Calculated properties

At the r2SCAN+rVV10 level, 4H-SiC(000-1), with one H on each top C atom, after replacing 12.2 H per nm² by F (0.98 nm² cell) (remark: a rebuilt layer, which a real surface needn't reach; from a provisional projection; on the hexagonally stacked one of this polytype's two terraces) shows a mean F-Si ICOHP for added F bonded to 1 Si of -9.11 eV and a mean F-Si bond order (ICOBI) for added F bonded to 1 Si of 0.70.